{"compound": "aqueous reaction in which a water molecule, assisted by NH3, cleaves the Ge-H bond of GeH3-H", "system": "3 extra explicit H2O, [etchant] = 1 M, direct route, no adduct", "method": "DLPNO-CCSD(T)/CBS//B3LYP-D4 plus ωB97M-V/SMD solvation", "remark": "this method missed its lab check; ωB97M-V's barriers for Ge and SiGe are far above those from measured etch rates", "Gibbs energy barrier at 25 °C (largest rise from the reactants or any minimum reached first) [kJ/mol]": 165.1, "log10 of the Eyring rate per bond in s⁻¹ (25 °C, 1 mol/L of etchant)": -16.1}
{"compound": "a-InGaZnO4 obtained at a quenching rate of 3 K ps⁻¹", "system": "In atom (bonded to 5 O at 2.06 to 2.27 Å), sample 6, generated by quenching, no defect introduced", "method": "DFT (r2SCAN)", "remark": "such values missed their lab check, which had only other elements; a learned potential made the glass", "quadrupole coupling C_Q of ¹¹⁵In [MHz]": -229, "field-gradient asymmetry η": 0.36}
{"compound": "AlSb", "space_group": "F-43m", "system": "lattice Sb atom given an initial recoil energy, [0.32 -0.48 1] recoil in a 144-atom cell at 0 K, 4-fold Al coordination, launched 26° from the vector to a bonded neighbour, initial line of flight passing 1.2 Å from the Al atom 2.4 Å ahead", "method": "r²SCAN molecular dynamics", "remark": "not checked against measurements; from the kinematics of one head-on collision with a free atom", "minimum Xe ion energy to give the threshold recoil (for any lasting damage) [eV]": 13.7, "minimum electron energy to give the threshold recoil (for any lasting damage) [keV]": 508}
{"compound": "MoO2Cl2* → MoO2Cl* + Cl* on Si-terminated Mo3Si(110) with 8.9 Si/nm² preadsorbed", "system": "1.35 nm² of surface per periodic cell", "method": "harmonic transition-state theory on RPBE//rev-vdW-DF2", "remark": "no saddle, as the path falls straight to the products; may be too fast, as any rise to the separated fragments isn't counted", "log10 of the reaction probability per collision from the gas (300 °C)": 0.0}
{"compound": "Ti_Se in free-standing monolayer InSe", "method": "hybrid DFT (HSE06)", "remark": "the same atoms are lower as another defect; a lower bound, as the guest's own compounds aren't counted; not checked against measurements", "formation energy when neutral (In-rich, with Ti from hcp Ti) [eV]": 2.33, "formation energy when neutral (Se-rich, with Ti from hcp Ti) [eV]": 3.62}
{"compound": "subsurface H interstitial in TiN(100)", "system": "most stable subsurface site within 2.15 Å of the surface, 1.4 H per nm²", "method": "rev-vdW-DF2", "remark": "this method missed its lab check on pure metals", "absorption energy (H taken from gaseous ½ H2, negative if exothermic) [eV]": 2.06}
{"compound": "adatom of Al on the Se face of free-standing Janus 2H-WSSe monolayer", "method": "r²SCAN+rVV10", "remark": "such values missed their lab check", "transition level above valence band (+1/0) [eV]": 1.29, "transition level below conduction band (+1/0) [eV]": 0.56, "transition level relative to the vacuum level (+1/0) [eV]": -4.38, "transition level above valence band (0/-1) [eV]": 2.15, "transition level below conduction band (0/-1) [eV]": -0.29, "transition level relative to the vacuum level (0/-1) [eV]": -3.52}
{"compound": "gas-phase ion-pair formation e⁻ + GeF(hmds) → Ge(hmds)⁺ + F⁻ + e⁻", "system": "hmds: bis(trimethylsilyl)amido", "method": "B2GP-PLYP-D3(BJ)//ωB97X-D3(BJ)", "remark": "not checked against measurements", "thermochemical threshold energy at 0 K [eV]": 7.81}
{"compound": "non-crystalline In–Ga–Zn oxide with [In]:[Ga]:[Zn] = 1:1:4", "system": "Zn atom (bonded to 4 O; to 5 O without the defect; 2.68 Å from the defect) at interstitial H (charge -1; as H on metal; nearest metals Zn at 1.6 Å, Zn at 1.8 Å, Zn at 2.7 Å, Zn at 3.0 Å and Ga at 3.1 Å)", "method": "LAK on r²SCAN geometries", "remark": "such values missed their lab check; a learned potential made the glass; usually not the lowest form at this charge", "quadrupole coupling C_Q of ⁶⁷Zn [MHz]": -23.1}
{"compound": "fluorinated bixbyite Y2O3(111), with 3.1 bridging F per nm², after adsorbing 0.5 HF per nm²", "system": "removal of one surface atom as YF3(g), 1.94 nm² cell", "method": "r²SCAN+rVV10", "remark": "not checked against measurements; an upper bound", "removal energy (at the easiest site found, with any ligands taken from the surface) [eV]": 8.60}
{"compound": "4H-SiC", "system": "Si vacancy defect adjacent to a vanadium atom occupying a Si lattice site, on a hexagonal Si lattice site and a quasi-cubic Si lattice site, respectively, total spin moment 2 μB in the -1 charge state and 1 μB in the -2 charge state", "method": "DFT (r2SCAN)", "remark": "the spin is unsure; such barriers missed their lab check, and real ones can be far lower", "Marcus capture barrier (electron capture at charge -1) [eV]": 0.09, "Marcus capture barrier (hole capture at charge -2) [eV]": 1.99}
{"compound": "zincblende ZnS(110) surface with one H2S adsorbed per surface Zn atom and 1/3 of the molecules dissociated to SH + H", "system": "band of the antisymmetric Si-C stretch of CH3 bonded to Si (mixed with the rock of CH3 bonded to Si; one mode per cell) at the reacting site after the step S-H* + SiMe3(NMe2) → S-SiMe3* + HNMe2, cell covering 1.2 square nanometres", "method": "DFT-PBEsol", "remark": "not checked against measurements; the product may have lower forms; rough, from few k-points", "infrared intensity (per cell, summed over both in-plane directions) [km/mol]": 62}